Crystal; Symmetry; System; Functional; Result; measured
Li9Ge4; P63/mmc; -; PBE; "lattice constant a 4.472 Å; lattice constant c 23.81 Å; density 2.843 g/cm³; mean distance to the nearest neighbour 2.606 Å; mean distance from Ge to its 11 nearest neighbours 2.805 Å"; Li9Ge4 (Cmcm): density = 2.71 g/cm³ (single crystal, X-ray density, X-ray diffraction)
ZrTiN2; C2/m; Nb substituting for Zr, 12.5% Nb; PBE; "lattice constant a 10.38 Å; lattice constant b 3.128 Å; lattice constant c 5.435 Å; mean distance from the doped site to its 6 nearest neighbours 2.231 Å; change in volume per atom -0.864 %"; -